Calculated properties

At the r²SCAN-D4//ωB97X-D3(BJ) level, the product complex of the gas-phase protolysis Pt(CH2CHCH2)2 + CH3C(O)OH → Pt(CH2CHCH2)(CH3C(O)O) + CH3CHCH2 (singlet) (remark: not checked against measurements) shows an enthalpy minus the summed enthalpies of the isolated reactants, all at 298 K of -63.2 kJ/mol.
At the ωB97M-V//ωB97X-D3(BJ) level, an intermediate of the gas-phase ligand exchange VCl4 + Al(N(CH3)2)3 → V(N(CH3)2)Cl3 + Al(N(CH3)2)2Cl (doublet, with both the old and the new bonds, off the path) (remark: not checked against measurements) shows an enthalpy minus the summed enthalpies of the isolated reactants, all at 298 K of -140.1 kJ/mol.
At the ωB97M-V//ωB97X-D3(BJ) level, the post-reaction complex of the ligand exchange NiHCl + AlH3 → NiH2 + AlH2Cl in the gas phase (S = 1) (remark: not checked against measurements) shows an enthalpy minus the summed enthalpies of the isolated reactants, all at 298 K of -165.2 kJ/mol.
At the r²SCAN-D4//ωB97X-D3(BJ) level, the reactant complex of the gas-phase protolysis MoOF4 + (CH3)2NNH2 → MoO(CH3N(CH3)NH)F3 + HF (singlet) (remark: not checked against measurements) shows an enthalpy minus the summed enthalpies of the isolated reactants, all at 298 K of -94.7 kJ/mol.
At the ωB97M-V//ωB97X-D3(BJ) level, the reactant-side complex (gas-phase ligand exchange, AlH2(C2H5) + BH3 → AlH3 + BH2CH2CH3) (in the singlet electronic state) (remark: not checked against measurements) shows an enthalpy minus the summed enthalpies of the isolated reactants, all at 298 K of -169.6 kJ/mol.
At the ωB97M-V//ωB97X-D3(BJ) level, the post-reaction complex of the ligand exchange WBr5 + AlI3 → WBr4I + AlBrI2 in the gas phase (multiplicity: doublet) (remark: not checked against measurements; strong spin-orbit coupling is left out) shows an enthalpy minus the summed enthalpies of the isolated reactants, all at 298 K of -101.9 kJ/mol.
At the ωB97M-V//ωB97X-D3(BJ) level, the reactant complex of the gas-phase ligand exchange Pt(CH3)2(cod) + AlH(CH3)2 → PtH(CH3)(cod) + Al(CH3)3 (singlet; cod: 1,5-cyclooctadiene) (remark: not checked against measurements) shows an enthalpy minus the summed enthalpies of the isolated reactants, all at 298 K of -56.8 kJ/mol.
At the PW6B95-D3(BJ)//ωB97X-D3(BJ) level, the reactant complex of the gas-phase insertion MoCp2Cl2 + SiF2 → Mo(SiClF2)Cp2Cl (singlet) (remark: not checked against measurements) shows an enthalpy minus the summed enthalpies of the isolated reactants, all at 298 K of -75.8 kJ/mol.
According to r²SCAN-D4//ωB97X-D3(BJ), the reactant complex of the gas-phase abstraction Rh(EtCp)(cod) + OH → Rh(cyclo[C(CH2CH2)CHCHCHCH])(cod) + H2O (doublet; cod: 1,5-cyclooctadiene) (remark: not checked against measurements) has an enthalpy minus the summed enthalpies of the isolated reactants, all at 298 K of -83.3 kJ/mol.
At the PBE0-D3(BJ)//ωB97X-D3(BJ) level, the reactant complex of the gas-phase ligand exchange Ru(CH2CHCH2)2(cod) + Al(CH3)3 → Ru(CH2CHCH2)(CH3)(cod) + Al(CH2CHCH2)(CH3)2 (singlet; cod: 1,5-cyclooctadiene) (remark: not checked against measurements) shows an enthalpy minus the summed enthalpies of the isolated reactants, all at 298 K of -35.1 kJ/mol.
At the r²SCAN-D4//ωB97X-D3(BJ) level, an intermediate of the gas-phase ligand exchange YCp3 + Al(CH3)3 → Y(CH3)Cp2 + Al(CH3)2Cp (singlet, with both the old and the new bonds) (remark: not checked against measurements) shows an enthalpy minus the summed enthalpies of the isolated reactants, all at 298 K of -34.6 kJ/mol.
According to r²SCAN-D4//ωB97X-D3(BJ), the reactant complex of the gas-phase protolysis TaH3Cp2 + CH3C(O)OH → TaH2(CH3C(O)O)Cp2 + H2 (in the singlet electronic state) (remark: not checked against measurements) has an enthalpy minus the summed enthalpies of the isolated reactants, all at 298 K of -38.4 kJ/mol.
At the r²SCAN-D4//ωB97X-D3(BJ) level, the reactant complex of the gas-phase oxidative addition Ru(Me-amd)2(CO) + SiH2Cl2 → Ru(Me-amd)2(SiH2Cl)Cl(CO) (singlet; Me-amd: N,N'-dimethylacetamidinate) (remark: not checked against measurements) shows an enthalpy minus the summed enthalpies of the isolated reactants, all at 298 K of -136.8 kJ/mol.
At the PBE0-D3(BJ)//ωB97X-D3(BJ) level, the reactant complex of the gas-phase reaction MoH2Cp2 + Si(OH)(CH3)(OSiH3)2 → MoH(OSi(CH3)(OSiH3)2)Cp2 + H2 (singlet; second reactant: a molecular model of a silanol beside a methyl; surface modeled: a low-k organosilicate) (remark: not checked against measurements) shows an enthalpy minus the summed enthalpies of the isolated reactants, all at 298 K of -50.3 kJ/mol.
According to r²SCAN-D4//ωB97X-D3(BJ), an intermediate of the gas-phase ligand exchange MoOCl3 + Al(N(CH3)2)3 → MoO(N(CH3)2)Cl2 + Al(N(CH3)2)2Cl (doublet (S = 1/2), with the breaking bond not yet broken and the forming bond already formed) (remark: not checked against measurements) has an enthalpy minus the summed enthalpies of the isolated reactants, all at 298 K of -185.9 kJ/mol.
According to PBE0-D3(BJ)//ωB97X-D3(BJ), the pre-reaction complex of the gas-phase insertion NiCl2 + SiHCl → Ni(SiHCl2)Cl (S = 1) (remark: not checked against measurements) has an enthalpy minus the summed enthalpies of the isolated reactants, all at 298 K of -118.5 kJ/mol.
According to ωB97M-V//ωB97X-D3(BJ), the reactant complex of the gas-phase ligand exchange NbH3Cp2 + AlCl3 → NbH3CpCl + AlCpCl2 (in the singlet electronic state) (remark: not checked against measurements) has an enthalpy minus the summed enthalpies of the isolated reactants, all at 298 K of -129.7 kJ/mol.
According to ωB97M-V//ωB97X-D3(BJ), the reactant complex of the gas-phase ligand exchange Rh(Me-amd)(CO)2 + Zn(C2H5)2 → Rh(C2H5)(CO)2 + Zn(Me-amd)(C2H5) (singlet; Me-amd: N,N'-dimethylacetamidinate) (remark: not checked against measurements) has an enthalpy minus the summed enthalpies of the isolated reactants, all at 298 K of -48.3 kJ/mol.
At the PBE0-D3(BJ)//ωB97X-D3(BJ) level, the NiCl2···SiHCl3 precursor complex on the gas-phase silylation pathway to Ni(SiCl3)Cl + HCl (S = 1) (remark: not checked against measurements) shows an enthalpy minus the summed enthalpies of the isolated reactants, all at 298 K of -33.3 kJ/mol.
According to PW6B95-D3(BJ)//ωB97X-D3(BJ), the gas-phase adduct of SiHCl2OH with H2O preceding protonolysis to SiHCl(OH)2 and HCl (in the singlet electronic state) (remark: not checked against measurements) has an enthalpy minus the summed enthalpies of the isolated reactants, all at 298 K of -27.5 kJ/mol.
At the PW6B95-D3(BJ)//ωB97X-D3(BJ) level, the product complex of the gas-phase abstraction Ru(PhEt)(chd) + F → Ru(cyclo[CH2CHCHCHCHCH])(PhEt) + HF (doublet; PhEt: ethylbenzene, chd: 1,3-cyclohexadiene) (remark: not checked against measurements) shows an enthalpy minus the summed enthalpies of the isolated reactants, all at 298 K of -243.4 kJ/mol.
According to PBE0-D3(BJ)//ωB97X-D3(BJ), the gas-phase adduct of CoCl2 with HCOOH preceding protonolysis to Co(HCOO)Cl and HCl (S = 3/2) (remark: not checked against measurements) has an enthalpy minus the summed enthalpies of the isolated reactants, all at 298 K of -104.4 kJ/mol.
According to r²SCAN-D4//ωB97X-D3(BJ), the product complex of the gas-phase protolysis Hf(N(CH3)2)4 + CH3CH(CH3)OH → Hf(CH3CH(CH3)O)(N(CH3)2)3 + HN(CH3)2 (in the singlet electronic state) (remark: not checked against measurements) has an enthalpy minus the summed enthalpies of the isolated reactants, all at 298 K of -139.7 kJ/mol.
At the r²SCAN-D4//ωB97X-D3(BJ) level, the reactant complex of the gas-phase abstraction Rh(MeCp)(chd) + NH2 → Rh(cyclo[CH2CHCHCHCHCH])(MeCp) + NH3 (doublet; chd: 1,3-cyclohexadiene) (remark: not checked against measurements) shows an enthalpy minus the summed enthalpies of the isolated reactants, all at 298 K of -88.5 kJ/mol.
According to PW6B95-D3(BJ)//ωB97X-D3(BJ), an intermediate complex in the ligand exchange Rh(CH3)3F3 + Al(CH3)3 → Rh(CH3)4F2 + Al(CH3)2F in the gas phase (doublet, whose only reacting bonds are the old Al-C and the new Al-F, off the path) (remark: not checked against measurements; a species has a lower, rearranged form) has an enthalpy minus the summed enthalpies of the isolated reactants, all at 298 K of -263.8 kJ/mol.
At the ωB97M-V//ωB97X-D3(BJ) level, the Sn(CH3)4···O pre-reaction complex for gas-phase abstraction leading to Sn(CH2)(CH3)3 + OH (S = 1) (remark: not checked against measurements) shows an enthalpy minus the summed enthalpies of the isolated reactants, all at 298 K of -3.2 kJ/mol.
According to ωB97M-V//ωB97X-D3(BJ), the reactant complex of the gas-phase reaction Mo(MeCp)(CO)(NO) + Si(OH)3(Si(OH)3) → Mo(Si(OH)3)2(MeCp)(CO)(NO) (singlet; second reactant: a molecular model of an oxygen vacancy, which is an Si-Si bond; surface modeled: silica) (remark: not checked against measurements) has an enthalpy minus the summed enthalpies of the isolated reactants, all at 298 K of -143.9 kJ/mol.
According to r²SCAN-D4//ωB97X-D3(BJ), the reactant complex of the gas-phase protolysis Ir(cod)Cp + HCl → Ir(cod)Cl + CpH (singlet; cod: 1,5-cyclooctadiene) (remark: not checked against measurements) has an enthalpy minus the summed enthalpies of the isolated reactants, all at 298 K of -33.1 kJ/mol.
According to PBE0-D3(BJ)//ωB97X-D3(BJ), the reactant complex of the gas-phase protolysis TaI5 + PH3 → Ta(PH2)I4 + HI (singlet) (remark: not checked against measurements) has an enthalpy minus the summed enthalpies of the isolated reactants, all at 298 K of -82.8 kJ/mol.
At the r²SCAN-D4//ωB97X-D3(BJ) level, the reactant complex of the gas-phase protolysis Mo((CH3)3CN)2(N(CH3)2)2 + CH3CH(CH3)OH → Mo(CH3CH(CH3)O)((CH3)3CN)2(N(CH3)2) + HN(CH3)2 (in the singlet electronic state) (remark: not checked against measurements) shows an enthalpy minus the summed enthalpies of the isolated reactants, all at 298 K of -32.6 kJ/mol.
According to PBE0-D3(BJ)//ωB97X-D3(BJ), the gas-phase adduct of MoF5 with HCOOH preceding protonolysis to Mo(HCOO)F4 and HF (multiplicity: doublet) (remark: not checked against measurements) has an enthalpy minus the summed enthalpies of the isolated reactants, all at 298 K of -109.3 kJ/mol.
According to ωB97M-V//ωB97X-D3(BJ), the entrance-channel complex of the gas-phase IrH(CO)3 + CH3CH2I → IrH(C2H5)I(CO)3 oxidative addition (in the singlet electronic state) (remark: not checked against measurements) has an enthalpy minus the summed enthalpies of the isolated reactants, all at 298 K of -35.3 kJ/mol.